Computed values

- a Ge dangling bond (backed by two Ge and one Si) near the interface of SiO2 on relaxed Si0.25Ge0.75(001), 0.5 Å into the Si0.25Ge0.75 from interface 2, total charge 0, reaction: Ge• + H2 → Ge-H + H: r2SCAN+rVV10 + transition-state theory with a kT/h prefactor (remark: one path at one site in one model; the released atom ends up bonded, not free; more than one step, with one saddle converged; the same calculation in HSE06 missed its lab check) order of magnitude, log10(k/s⁻¹), of the forward rate with zero-point vibrational energy correction at 125 °C -4.0, order of magnitude, log10(k/s⁻¹), of the forward rate with zero-point vibrational energy correction at 400 °C 3.1
- Mg–Cs pair (neutral atoms, isolated), lowest electronic state found, head-on collision, vs. center-of-mass energy: scalar-relativistic r2SCAN (remark: not checked against measurements) r_min at 1000 eV 0.540 Å, r_min at 3000 eV 0.3615 Å
- H₃O⁺-assisted hydrolysis of Si(OH)₂F–CH₃ (a cluster mimicking low-k organosilica) at the Si–C bond in water, 3 additional explicit water molecules, 1 M etchant, direct pathway without an adduct, not the lowest path found: DLPNO-CCSD(T)/CBS//B3LYP-D4 plus ωB97M-V/SMD solvation (remark: this method missed its lab check; probably too high, as the hydronium must stay beside the bond) Gibbs free energy barrier at 25 °C (largest rise from the reactants or any preceding minimum) 204.7 kJ mol⁻¹
- third transition state in the aqueous cleavage of the Si-O bond of Si(NH2)3-OSiH3 (a cluster model of silicon oxynitride) by water, 3 further explicit waters, in pure water, associative path; at this point: H transfer: B3LYP-D4/C-PCM distance between the central Si and the leaving O 1.666 Å, imaginary-mode frequency ν_i (magnitude) 1002 cm⁻¹
- loss of one H atom from adsorbed CHC(O)O to the Ru(101̄5) surface, leaving CC(O)O* and H*: RPBE//rev-vdW-DF2 E_TS − E_IS, with the adsorbed reactant as initial state 0.17 eV
- beta-Si₃N₄, O–H defect pair (Oᵢ–Hᵢ), charge +1, C1 symmetry, local vibrational mode: the 2nd highest of 2, a bend or wag of H across its bond to O: HSE06 at r2SCAN's lattice harm. freq. 1373 cm⁻¹
- cubic BP, N-on-P substitution (N_P): r²SCAN Bader charge on N for defect charge state q = 0 -1.98 e
- wurtzite InN [P6₃mc], Ce-on-In substitution (Ce_In), Δμ_Ce = -3.43 eV, Δμ_In = 0 eV, relative to the elemental phases: r2SCAN with HSE06 band edges (remark: an unsure finite-size correction; not checked against measurements) formation energy E_f of the defect with charge +1 for a Fermi level at the top of the valence band -0.81 eV, formation energy for E_F in the middle of the band gap -0.47 eV